With MACE-MPA-0 (machine-learned potential), we obtain for Ta substituting for Cu in L12 PdCu3 (Pm-3m) (1 in 24) a ΔE_sub of 0.1 eV. With optB86b-vdW, we obtain for magnesium-site sodium in MgPd₃O₆ (Cmmm, orthorhombic) (on 1 of 4 sublattice sites) (remark: doubtful: it includes the strain energy of another functional's geometry) a ΔE_sub of 3.3 eV. With WC, we obtain for I substituting for Br (4-fold site) in RbCu2Br3 (Cmcm) (1 in 12) (remark: doubtful: it includes the strain energy of another functional's geometry) a ΔE_sub of 0.3 eV. Calculations on Cu substituting for Ti in B11 TiAu (P4/nmm) (1 in 16) with DFT-PBEsol yield a ΔE_sub of 1.6 eV. With HSE06+D3(BJ), we obtain for Se substituting for S (3-fold site) in Sb2STe2 (Cm) (1 in 6) (remark: doubtful: the cell isn't fully relaxed) a ΔE_sub of -0.1 eV. Calculations on silicon-site gallium in wadsleyite (magnesium orthosilicate) (on 1 of 4 sublattice sites) with DFT (r2SCAN) yield a ΔE_sub of 5.1 eV. Calculations on molybdenum-site zirconium (site 2 of 2) in alpha-nickel molybdate (on 1 of 4 sublattice sites) with BEEF-vdW (remark: doubtful: it includes the strain energy of another functional's geometry) yield a ΔE_sub of -0.9 eV. Calculations on gold-site gallium (next to 3 In and 6 Lu) in LuAuIn (P31m, trigonal) (on 1 of 9 sublattice sites) with MACE-MPA-0 (machine-learned potential) yield a ΔE_sub of 0.8 eV.